Simulation summary

r²SCAN+rVV10 run on HF/α-Al2O3(0001) adsorption system (5.1 molecules nm⁻², initially clean surface), in-plane supercell area: 1.37 nm2 (remark: a rebuilt layer, which a real surface needn't reach) finished: pre-modification mean Bader charge of surface O that becomes bonded to 1 added H = -1.71 e, post-modification mean Bader charge of surface O bound to 1 added H = -1.50 e, mean d(O–Al) of intact back bonds, pre-modification, surface O receiving 1 added H = 1.804 angstrom, post-modification average O–Al back-bond distance (unbroken bonds) at surface O sites with 1 added H = 1.944 angstrom
r²SCAN+rVV10 run on restructured pre-fluorinated monoclinic ZrO2(-111) carrying F, following adsorption of 6.0 HF molecules per nm², in-plane supercell area: 1.33 nm2 (remark: a rebuilt layer, which a real surface needn't reach) finished: mean q_Bader(O) before modification, lifted surface O bonded to 3 added H atoms = -1.28 e, average Bader atomic charge after the modification, for lifted surface O bonded to 3 of the added H = -1.25 e
r²SCAN+rVV10 run on initially bare anatase TiO2(101), after replacing 1.7 O per nm² by 2 F each, 1.16 nm² cell finished: pre-modification mean Bader charge of surface Ti that becomes bonded to 1 added F = 2.33 e, post-modification mean Bader charge of surface Ti bound to 1 added F = 2.38 e, mean d(Ti–O) of intact back bonds, pre-modification, surface Ti receiving 1 added F = 1.999 angstrom, post-modification average Ti–O back-bond distance (unbroken bonds) at surface Ti sites with 1 added F = 1.939 angstrom
r²SCAN+rVV10 run on initially bare Cu(111), after adsorbing 18.2 F per nm², 0.66 nm² cell (remark: a rebuilt layer, which a real surface needn't reach) finished: pre-modification mean Bader charge of surface Cu that becomes bonded to 1 added F = -0.02 e, post-modification mean Bader charge of surface Cu bound to 1 added F = 0.31 e, average initial length of the Cu–Cu back bonds left unbroken by the modification, for surface Cu atoms that bond to 1 added F = 2.513 angstrom, mean bond distance from surface Cu carrying 1 added F to its back-bonded Cu neighbours, intact bonds, after modification = 2.517 angstrom
r²SCAN+rVV10 run on AlN(10-10), with one OH on each top Al and one H on each top N, after adsorbing 1.1 HCl per nm², in-plane supercell area: 0.93 nm2 (remark: the starting surface has a lower form) finished: pre-modification mean Bader charge of surface Al that becomes bonded to 1 added Cl = 2.52 e, post-modification mean Bader charge of surface Al bound to 1 added Cl = 2.50 e, mean d(Al–N) of intact back bonds, pre-modification, surface Al receiving 1 added Cl = 1.893 angstrom, post-modification average Al–N back-bond distance (unbroken bonds) at surface Al sites with 1 added Cl = 1.878 angstrom
r²SCAN+rVV10 run on initially bare monoclinic HfO2 (-111) surface at a HBr coverage of 3.1 nm⁻², in-plane supercell area: 1.31 nm2 (remark: a rebuilt layer, which a real surface needn't reach) finished: pre-modification mean Bader charge of surface O that becomes bonded to 1 added H = -1.25 e, post-modification mean Bader charge of surface O bound to 1 added H = -1.30 e, mean d(O–Hf) of intact back bonds, pre-modification, surface O receiving 1 added H = 1.968 angstrom, post-modification average O–Hf back-bond distance (unbroken bonds) at surface O sites with 1 added H = 2.145 angstrom
r²SCAN+rVV10 run on initially bare cubic TaN(100), after replacing 7.8 N per nm² by O, in-plane supercell area: 0.77 nm2 (remark: a rebuilt layer, which a real surface needn't reach; the starting surface has a lower form) finished: pre-modification mean Bader charge of surface Ta that becomes bonded to 1 added O = 1.90 e, post-modification mean Bader charge of surface Ta bound to 1 added O = 2.08 e, mean d(Ta–N) of intact back bonds, pre-modification, surface Ta receiving 1 added O = 2.221 angstrom, post-modification average Ta–N back-bond distance (unbroken bonds) at surface Ta sites with 1 added O = 2.148 angstrom
r²SCAN+rVV10 run on initially bare Si0.5Ge0.5(100), with buckled dimers (p(2×2)), after adsorbing 13.1 F per nm², 1.23 nm² cell (remark: a rebuilt layer, which a real surface needn't reach; one random arrangement of the alloy) finished: mean q_Bader(Si) before modification, lifted surface Si bonded to 3 added F atoms = 0.04 e, average Bader atomic charge after the modification, for lifted surface Si bonded to 3 of the added F = 2.65 e, average length of the intact Si–Ge back bonds before surface modification (lifted surface Si bonded to 3 added F) = 2.460 angstrom, final mean length of the Si–Ge back bonds that survive modification, for surface Si lifted and bonded to 3 added F = 2.366 angstrom
r²SCAN+rVV10 run on initially pristine wurtzite-phase ZnO (10-10), with 1.5 O per nm² replaced by S, in-plane supercell area: 1.34 nm2 finished: pre-modification mean Bader charge of surface Zn that becomes bonded to 1 added S = 1.27 e, post-modification mean Bader charge of surface Zn bound to 1 added S = 1.16 e, mean d(Zn–O) of intact back bonds, pre-modification, surface Zn receiving 1 added S = 1.959 angstrom, post-modification average Zn–O back-bond distance (unbroken bonds) at surface Zn sites with 1 added S = 1.955 angstrom
r²SCAN+rVV10 run on initially bare GaAs(110), after adsorbing 17.7 Cl per nm², 1.35 nm² cell (remark: a rebuilt layer, which a real surface needn't reach) finished: mean q_Bader(Ga) before modification, lifted surface Ga bonded to 3 added Cl atoms = 0.68 e, average Bader atomic charge after the modification, for lifted surface Ga bonded to 3 of the added Cl = 1.29 e, average length of the intact Ga–As back bonds before surface modification (lifted surface Ga bonded to 3 added Cl) = 2.417 angstrom, final mean length of the Ga–As back bonds that survive modification, for surface Ga lifted and bonded to 3 added Cl = 2.459 angstrom
r²SCAN+rVV10 run on initially bare NiAl(110), after adsorbing 17.3 F per nm², 0.92 nm² cell (remark: a rebuilt layer, which a real surface needn't reach) finished: pre-modification mean Bader charge of surface Al that becomes bonded to 1 added F = 1.51 e, post-modification mean Bader charge of surface Al bound to 1 added F = 2.05 e, mean d(Al–Ni) of intact back bonds, pre-modification, surface Al receiving 1 added F = 2.508 angstrom, post-modification average Al–Ni back-bond distance (unbroken bonds) at surface Al sites with 1 added F = 2.483 angstrom
r²SCAN+rVV10 run on rearranged OH-terminated amorphous InGaZnO4 with 1.7 OH/nm² replaced by F, in-plane supercell area: 1.16 nm2 (remark: one patch of a glass that a learned potential made) finished: pre-modification mean Bader charge of surface Ga that becomes bonded to 1 added F = 1.96 e, post-modification mean Bader charge of surface Ga bound to 1 added F = 2.00 e, mean d(Ga–O) of intact back bonds, pre-modification, surface Ga receiving 1 added F = 1.857 angstrom, post-modification average Ga–O back-bond distance (unbroken bonds) at surface Ga sites with 1 added F = 1.849 angstrom
r²SCAN+rVV10 run on O-doped monolayer MoS2, O substituting for S at 5.7 nm⁻², in-plane supercell area: 1.40 nm2 finished: pre-modification mean Bader charge of surface Mo that becomes bonded to 1 added O = 1.33 e, post-modification mean Bader charge of surface Mo bound to 1 added O = 1.44 e, mean d(Mo–S) of intact back bonds, pre-modification, surface Mo receiving 1 added O = 2.403 angstrom, post-modification average Mo–S back-bond distance (unbroken bonds) at surface Mo sites with 1 added O = 2.426 angstrom
r²SCAN+rVV10 run on rearranged form of bare C54-TiSi2(001), after adsorbing 0.6 Cl per nm², in-plane supercell area: 1.57 nm2 (remark: a rebuilt layer, which a real surface needn't reach) finished: pre-modification mean Bader charge of surface Ti that becomes bonded to 1 added Cl = 1.18 e, post-modification mean Bader charge of surface Ti bound to 1 added Cl = 1.26 e, average bond length d_avg of unbroken back bonds to Si and Ti (pre-modification, surface Ti that bonds to 1 added Cl) = 2.643 angstrom, average bond length d_avg of unbroken back bonds to Si and Ti (modified surface, surface Ti bonded to 1 added Cl) = 2.685 angstrom
r²SCAN+rVV10 run on H-covered Ni(111) at a coverage of 6.4 H atoms/nm², starting from the clean surface, in-plane supercell area: 0.62 nm2 finished: pre-modification mean Bader charge of surface Ni that becomes bonded to 1 added H = -0.04 e, post-modification mean Bader charge of surface Ni bound to 1 added H = 0.06 e, average initial length of the Ni–Ni back bonds left unbroken by the modification, for surface Ni atoms that bond to 1 added H = 2.446 angstrom, mean bond distance from surface Ni carrying 1 added H to its back-bonded Ni neighbours, intact bonds, after modification = 2.447 angstrom
r²SCAN+rVV10 run on initially clean bixbyite Y2O3(111) after adsorption of 4.6 HF/nm², in-plane supercell area: 1.94 nm2 (remark: a rebuilt layer, which a real surface needn't reach) finished: pre-modification mean Bader charge of surface O that becomes bonded to 1 added H = -1.46 e, post-modification mean Bader charge of surface O bound to 1 added H = -1.35 e, mean d(O–Y) of intact back bonds, pre-modification, surface O receiving 1 added H = 2.207 angstrom, post-modification average O–Y back-bond distance (unbroken bonds) at surface O sites with 1 added H = 2.490 angstrom
r²SCAN+rVV10 run on I-covered Al(111) at a coverage of 7.3 I atoms/nm², starting from the clean surface, in-plane supercell area: 0.83 nm2 (remark: a rebuilt layer, which a real surface needn't reach) finished: pre-modification mean Bader charge of surface Al that becomes bonded to 1 added I = 0.01 e, post-modification mean Bader charge of surface Al bound to 1 added I = 0.36 e, average initial length of the Al–Al back bonds left unbroken by the modification, for surface Al atoms that bond to 1 added I = 2.834 angstrom, mean bond distance from surface Al carrying 1 added I to its back-bonded Al neighbours, intact bonds, after modification = 2.849 angstrom
r²SCAN+rVV10 run on initially bare GaN(10-10) surface at HCl coverage of 6.1 nm⁻², in-plane supercell area: 0.99 nm2 finished: pre-modification mean Bader charge of surface Ga that becomes bonded to 1 added Cl = 1.55 e, post-modification mean Bader charge of surface Ga bound to 1 added Cl = 1.67 e, mean d(Ga–N) of intact back bonds, pre-modification, surface Ga receiving 1 added Cl = 1.867 angstrom, post-modification average Ga–N back-bond distance (unbroken bonds) at surface Ga sites with 1 added Cl = 1.945 angstrom
r²SCAN+rVV10 run on reorganized amorphous Si3N4 surface with NH2 and NH terminations after HF adsorption to a coverage of 3.4 nm⁻², in-plane supercell area: 1.16 nm2 (remark: a rebuilt layer, which a real surface needn't reach; one patch of a glass that a learned potential made) finished: mean q_Bader(N) before modification, lifted surface N bonded to 1 added H atoms = -2.40 e, average Bader atomic charge after the modification, for lifted surface N bonded to 1 of the added H = -2.04 e, average length of the intact N–Si back bonds before surface modification (lifted surface N bonded to 1 added H) = 1.721 angstrom, final mean length of the N–Si back bonds that survive modification, for surface N lifted and bonded to 1 added H = 1.698 angstrom
r²SCAN+rVV10 run on originally adsorbate-free NiSi(010) (space group setting Pnma, shortest cell edge b) after an uptake of 14.2 Cl atoms/nm², in-plane supercell area: 1.13 nm2 (remark: a rebuilt layer, which a real surface needn't reach; the starting surface has a lower form) finished: pre-modification mean Bader charge of surface Si that becomes bonded to 1 added Cl = 0.29 e, post-modification mean Bader charge of surface Si bound to 1 added Cl = 0.99 e, average bond length d_avg of unbroken back bonds to Ni and Si (pre-modification, surface Si that bonds to 1 added Cl) = 2.378 angstrom, average bond length d_avg of unbroken back bonds to Ni and Si (modified surface, surface Si bonded to 1 added Cl) = 2.398 angstrom
r²SCAN+rVV10 run on initially bare Ir(111), after adsorbing 7.9 H per nm², 0.76 nm² cell finished: pre-modification mean Bader charge of surface Ir that becomes bonded to 1 added H = -0.07 e, post-modification mean Bader charge of surface Ir bound to 1 added H = 0.02 e, average initial length of the Ir–Ir back bonds left unbroken by the modification, for surface Ir atoms that bond to 1 added H = 2.699 angstrom, mean bond distance from surface Ir carrying 1 added H to its back-bonded Ir neighbours, intact bonds, after modification = 2.710 angstrom
r²SCAN+rVV10 run on Cl-covered Ru(0001) at a coverage of 15.9 Cl atoms/nm², starting from the clean surface, in-plane supercell area: 0.76 nm2 (remark: a rebuilt layer, which a real surface needn't reach) finished: mean q_Bader(Ru) before modification, lifted surface Ru bonded to 6 added Cl atoms = -0.06 e, average Bader atomic charge after the modification, for lifted surface Ru bonded to 6 of the added Cl = 1.34 e
r²SCAN+rVV10 run on initially bare bixbyite In2O3(111), after adsorbing 10.1 HBr per nm², 1.78 nm² cell (remark: a rebuilt layer, which a real surface needn't reach) finished: mean q_Bader(In) before modification, lifted surface In bonded to 4 added Br atoms = 1.90 e, average Bader atomic charge after the modification, for lifted surface In bonded to 4 of the added Br = 1.51 e, average length of the intact In–O back bonds before surface modification (lifted surface In bonded to 4 added Br) = 2.152 angstrom, final mean length of the In–O back bonds that survive modification, for surface In lifted and bonded to 4 added Br = 2.279 angstrom
r²SCAN+rVV10 run on F-covered TiN(100) at a coverage of 2.8 F atoms/nm², starting from the clean surface, in-plane supercell area: 0.71 nm2 finished: pre-modification mean Bader charge of surface Ti that becomes bonded to 1 added F = 1.84 e, post-modification mean Bader charge of surface Ti bound to 1 added F = 2.09 e, mean d(Ti–N) of intact back bonds, pre-modification, surface Ti receiving 1 added F = 2.092 angstrom, post-modification average Ti–N back-bond distance (unbroken bonds) at surface Ti sites with 1 added F = 2.161 angstrom